First-principles data

Compound & System & Theory & Remark & Result \\
\hline
Si3N4 on the polar faces of Al0.25Ga0.75N & N dangling bond (backed by two Ga and one Al) (charge -1; 0.7 Å into the Al0.25Ga0.75N from the interface at the N face (000-1) of Al0.25Ga0.75N; nearest its centre are N at 0.0 Å, Si at 1.9 Å and Al at 1.9 Å) in a stack & PBEsol on HSE06 geometries & atoms' shifts narrowly missed their lab check; one small model of the interface; the defect has rebonded away from its first site & defect-induced initial-state ΔEB(N 1s) for one atom at a distance of 3.1 Å from the defect center -0.15 eV; defect-induced initial-state N 1s binding-energy shift for one atom 3.2 Å from the defect center (3rd highest value among 3 site types at that distance) -0.54 eV; N 1s initial-state CLS induced by the defect, mean over 2 atoms at a distance of 3.2 Å from the defect centre, 2nd highest in value among 3 atom classes at that distance -0.37 eV; initial-state N 1s binding-energy shift caused by the defect (mean over 2 atoms 3.2 Å from the defect's centre, the highest in value of 3 sorts there) -0.21 eV; defect-induced initial-state ΔEB(Ga 2p) for one atom at a distance of 3.3 Å from the defect center -0.25 eV \\
Si3N4 on polar-face GaN & interstitial H (charge +1; 5.2 Å into the GaN from the interface at the N face (000-1) of GaN; nearest its centre are H at 0.0 Å, N at 1.0 Å and Ga at 1.9 Å) in a stack & PBEsol on HSE06 geometries & atoms' shifts narrowly missed their lab check; one small model of the interface & initial-state contribution to the defect-induced N 1s binding-energy shift ΔEB of an individual atom 2.9 Å from the defect center (algebraically higher of 2 distinct shifts at that distance) 0.66 eV; initial-state N 1s core-level shift (CLS) in binding energy due to the defect for a single atom at 3.0 Å from its centre (lower in value of 2 inequivalent sites there) 0.37 eV; initial-state contribution to the defect-induced N 1s binding-energy shift ΔEB of an individual atom 3.0 Å from the defect center (algebraically higher of 2 distinct shifts at that distance) 0.65 eV; defect-induced initial-state ΔEB(Ga 2p) for one atom at a distance of 3.1 Å from the defect center 0.43 eV; defect-induced initial-state ΔEB(Ga 2p) for one atom at a distance of 3.2 Å from the defect center 0.42 eV; defect-induced initial-state ΔEB(N 1s) for one atom at a distance of 3.2 Å from the defect center 0.36 eV \\
Si(001)–Si4O5N2 interface & N vacancy (charge +1; 1.9 Å into the amorphous Si4O5N2 from the interface; nearest its centre are O at 0.2 Å, Si at 1.7 Å and Si at 1.8 Å) in a stack & PBEsol on HSE06 geometries & atoms' shifts narrowly missed their lab check; one small model of the interface; atoms move off their sites & defect-induced initial-state ΔEB(N 1s) for one atom at a distance of 2.7 Å from the defect center 0.92 eV; defect-induced initial-state ΔEB(O 1s) for one atom at a distance of 2.7 Å from the defect center 0.84 eV; initial-state N 1s core-level shift (CLS) in binding energy due to the defect for a single atom at 2.8 Å from its centre (lower in value of 2 inequivalent sites there) 0.62 eV; initial-state contribution to the defect-induced N 1s binding-energy shift ΔEB of an individual atom 2.8 Å from the defect center (algebraically higher of 2 distinct shifts at that distance) 0.70 eV; defect-induced initial-state ΔEB(Si 2p) for one atom at a distance of 3.0 Å from the defect center 0.67 eV; defect-induced initial-state ΔEB(O 1s) for one atom at a distance of 3.0 Å from the defect center 0.48 eV \\
Si(001)–Si2N2O interface & N vacancy (charge +1; 0.7 Å into the amorphous Si2N2O from the interface; nearest its centre are O at 0.4 Å, Si at 1.6 Å and Si at 2.1 Å) in a stack & PBEsol on HSE06 geometries & atoms' shifts narrowly missed their lab check; one small model of the interface; atoms move off their sites & initial-state contribution to the defect-induced N 1s binding-energy shift ΔEB of an individual atom 2.7 Å from the defect center (algebraically higher of 2 distinct shifts at that distance) 0.19 eV; defect-induced initial-state ΔEB(Si 2p) for one atom at a distance of 3.0 Å from the defect center 0.04 eV; defect-induced initial-state ΔEB(O 1s) for one atom at a distance of 3.0 Å from the defect center 0.18 eV; defect-induced initial-state ΔEB(O 1s) for one atom at a distance of 3.1 Å from the defect center 0.35 eV; defect-induced initial-state ΔEB(Si 2p) for one atom at a distance of 3.2 Å from the defect center 0.19 eV; defect-induced initial-state ΔEB(Si 2p) for one atom at a distance of 3.4 Å from the defect center -0.23 eV \\
Si3N4 on Si(001) & N vacancy (charge -1; 3.2 Å into the amorphous Si3N4 from the interface; nearest its centre are Si at 0.8 Å, Si at 1.7 Å and Si at 2.3 Å) in a stack & PBEsol on HSE06 geometries & atoms' shifts narrowly missed their lab check; one small model of the interface & initial-state N 1s core-level shift (CLS) in binding energy due to the defect for a single atom at 3.1 Å from its centre (lower in value of 2 inequivalent sites there) -0.40 eV; initial-state contribution to the defect-induced N 1s binding-energy shift ΔEB of an individual atom 3.1 Å from the defect center (algebraically higher of 2 distinct shifts at that distance) -0.24 eV; defect-induced initial-state ΔEB(Si 2p) for one atom at a distance of 3.2 Å from the defect center -0.43 eV; defect-induced initial-state ΔEB(N 1s) for one atom at a distance of 3.2 Å from the defect center -0.36 eV; defect-induced initial-state ΔEB(N 1s) for one atom at a distance of 3.4 Å from the defect center -0.58 eV \\